Computed values

| Formula | Space group | System | Method | Result |
|---|---|---|---|---|
| LaI | P63/mmc | (10-11) surface, ending in I over La and, on the other side, ending in La over I | r2SCAN+rVV10 | mean surface energy 0.69 J/m²; mean tensile surface stress averaged over directions 0.4 N/m |
| D03 trimanganese silicide | - | (111) facet, terminated by Mn over Mn and Si and, on the other side, terminated by Mn over Si | r²SCAN | mean surface energy 1.74 J/m²; mean tensile surface stress averaged over directions -0.2 N/m |
| hexagonal Y₁₀In₃Sn₃ | P6̄2m, no. 189 | (101̄1) facet, terminated by Y over In, Y, YSn, Y, In, Y, Y and Sn and, on the other side, terminated by Y over YSn | r²SCAN | mean surface energy 1.17 J/m²; mean tensile surface stress averaged over directions 0.7 N/m |
| Ni5Zn2Al | I4/mmm | (001) surface, ending in 2 Zn over 2 Ni and, on the other side, ending in 2 Ni over NiAl | r²SCAN | mean surface energy 2.11 J/m²; mean tensile surface stress averaged over directions 2.3 N/m |
| Mn3FeCo4 | P4/mmm | (100) surface, ending in 4 Co over Mn3Fe and, on the other side, ending in Mn3Fe over 4 Co | r²SCAN | mean surface energy 2.41 J/m²; mean tensile surface stress averaged over directions 1.3 N/m |
| rhombohedral Ba₂Nb₁₅O₃₂ | R3̄, no. 148 | (101̄1) facet, terminated by half a layer of O over O (out of NbO₃), Nb, O (out of NbO₂), 2 O (out of 3 O) and Nb and, on the other side, terminated by O (out of 3 O) over NbO (out of NbO₂), NbO₂ (out of NbO₃), half a layer of O and Nb | r²SCAN | mean surface energy 1.30 J/m²; mean tensile surface stress averaged over directions 0.1 N/m |
| monoclinic Ba₃Sb₄O | P2₁/c, no. 14 | (011) facet, terminated by Sb over Sb and, on the other side, terminated by Sb over Sb and Sb | r2SCAN+rVV10 | mean surface energy 0.57 J/m²; mean tensile surface stress averaged over directions 0.4 N/m |
| monoclinic Ca₂InRhO₆ | P2₁/c, no. 14 | (001) facet, terminated by O over O, InRh, O, O and O and, on the other side, terminated by O over Ca₂O | r²SCAN | mean surface energy 1.26 J/m²; mean tensile surface stress averaged over directions 0.6 N/m |
| cubic Co₂₁Ga₂B₆ | Fm3̄m, no. 225 | (111) facet, terminated by 7 Co over Co and, on the other side, terminated by Co over Ga | r²SCAN | mean surface energy 2.21 J/m²; mean tensile surface stress averaged over directions 2.2 N/m |
| cubic Ba₆In₂O | Fm3̄m, no. 225 | (100) facet, terminated by Ba₄O over Ba and, on the other side, terminated by Ba over 2 In | r²SCAN | mean surface energy 0.39 J/m²; mean tensile surface stress averaged over directions 0.4 N/m |
| orthorhombic Fe₁₅Ge | Cmmm, no. 65 | (111) facet, terminated by Fe₇Ge over 8 Fe and, on the other side, terminated by 8 Fe over Fe₇Ge | r²SCAN | mean surface energy 2.40 J/m²; mean tensile surface stress averaged over directions 1.8 N/m |
| Hf2TiPd4As4 | Pm | (001) surface, ending in half a plane of As over Hf and, on the other side, ending in half a plane of As over Pd, Pd, As and Ti | r²SCAN | mean surface energy 1.38 J/m²; mean tensile surface stress averaged over directions 0.7 N/m |
| MgHf2Rh4Zn | R-3m | (0001) surface, ending in Mg over Rh and, on the other side, ending in Rh over Hf | r²SCAN | mean surface energy 2.24 J/m²; mean tensile surface stress averaged over directions 1.9 N/m |
| tetragonal AgGaGeSe₄ | I4̄, no. 82 | (110) facet, terminated by Se over Ge and, on the other side, terminated by AgGaSe₂ over Se | r2SCAN+rVV10 | mean surface energy 0.54 J/m²; filled surface states above valence top 0.11 eV; mean tensile surface stress averaged over directions 0.5 N/m |
| hexagonal HfCo₃B₂ | P6/mmm, no. 191 | (101̄0) facet, terminated by HfCo over B and, on the other side, terminated by B over 2 Co | r²SCAN | mean surface energy 3.01 J/m²; mean tensile surface stress averaged over directions 1.9 N/m |
| Zr9S2 | I41/amd | (101) surface, ending in ZrS2 over 2 Zr and, on the other side, ending in Zr over Zr and 3 Zr | r²SCAN | mean surface energy 1.67 J/m²; mean tensile surface stress averaged over directions 1.6 N/m |
| hexagonal Y₃Rh₂AgIn₃ | P6̄2m, no. 189 | (112̄1) facet, terminated by Ag over In and, on the other side, terminated by 2 Rh over 2 Y | r²SCAN | mean surface energy 1.06 J/m²; mean tensile surface stress averaged over directions 1.0 N/m |
| Y3GaC | Pm-3m | (100) surface, ending in YGa over Y2C and, on the other side, ending in Y2C over YGa | r²SCAN | mean surface energy 1.19 J/m²; mean tensile surface stress averaged over directions 0.8 N/m |
| Heusler Ni₂TiIn | - | (100) facet, terminated by TiIn over 2 Ni and, on the other side, terminated by 2 Ni over TiIn | r²SCAN | mean surface energy 2.17 J/m²; mean tensile surface stress averaged over directions 2.8 N/m |
| NbMnSi | P-62m | (0001) surface, ending in Nb3Si over Mn3Si2 and, on the other side, ending in Mn3Si2 over Nb3Si | r²SCAN | mean surface energy 2.59 J/m²; mean tensile surface stress averaged over directions 1.7 N/m |
| HoAgPb | P63mc | (10-12) surface, ending in Ag over Pb and, on the other side, ending in Pb over Ho2Ag | r²SCAN | mean surface energy 1.02 J/m²; mean tensile surface stress averaged over directions 1.0 N/m |
| orthorhombic Sr₃CaCu₄O₈ | Pmmm, no. 47 | (001) facet, terminated by SrO over CuO, SrO, CuO and CaO and, on the other side, terminated by CuO over SrO, CuO and CaO | r²SCAN | mean surface energy 1.19 J/m²; mean tensile surface stress averaged over directions 2.4 N/m |
| CaPd2Al3 | P6/mmm | (0001) surface, ending in CaPd6Al3 over Ca2Al6 and, on the other side, ending in Ca2Al6 over CaPd6Al3 | r²SCAN | mean surface energy 1.38 J/m²; mean tensile surface stress averaged over directions 1.5 N/m |
| YNi4B | P6/mmm | (10-11) surface, ending in Y over Ni and, on the other side, ending in Ni over Ni and 2 Ni | r²SCAN | mean surface energy 2.18 J/m²; mean tensile surface stress averaged over directions 1.7 N/m |
| Hf4FeCo | I422 | (211) surface, ending in Co over Hf and, on the other side, ending in Fe over Hf | r²SCAN | mean surface energy 2.07 J/m²; mean tensile surface stress averaged over directions 1.3 N/m |
| stannite CuZn₂GaSe₄ | I4̄2m, no. 121 | (110) facet, terminated by Zn₂Se₂ over CuGaSe₂ and, on the other side, terminated by CuGaSe₂ over Zn₂Se₂ | r²SCAN | mean surface energy 0.43 J/m²; mean tensile surface stress averaged over directions 0.4 N/m |
| orthorhombic Mg₂Au₃Al | Cmmm, no. 65 | (130) facet, terminated by Au over Au and Mg₂Al and, on the other side, terminated by Au over Mg₂Al | r²SCAN | mean surface energy 1.18 J/m²; mean tensile surface stress averaged over directions 1.1 N/m |
| half-Heusler yttrium platinum antimonide | - | (311) facet, terminated by half a layer of Y over Pt and, on the other side, terminated by half a layer of Y over Sb | r²SCAN | mean surface energy 1.40 J/m²; empty surface states below conduction bottom 0.41 eV; mean tensile surface stress averaged over directions 0.3 N/m |
| tetragonal Ba₂Mg₃In₅ | P4̄m2, no. 115 | (001) facet, terminated by half a layer of Ba over In | r²SCAN | mean surface energy 0.82 J/m²; mean tensile surface stress averaged over directions 0.1 N/m |
| triclinic LaMo₆Se₄S₄ | P1, no. 1 | (101) facet, terminated by S over Se and Mo and, on the other side, terminated by Se over S | r²SCAN | mean surface energy 0.57 J/m²; mean tensile surface stress averaged over directions 0.6 N/m |
| Sc3HfAl8 | R3m | (0001) surface, ending in Sc over Al, Sc, 3 Al and Hf and, on the other side, ending in 3 Al over Sc, Al and Hf | r²SCAN | mean surface energy 1.45 J/m²; mean tensile surface stress averaged over directions 1.6 N/m |
| rhombohedral SrCu₂Ga | R3̄m, no. 166 | (0001) facet, terminated by Sr over Cu and, on the other side, terminated by Cu over Ga | r²SCAN | mean surface energy 0.86 J/m²; mean tensile surface stress averaged over directions 0.1 N/m |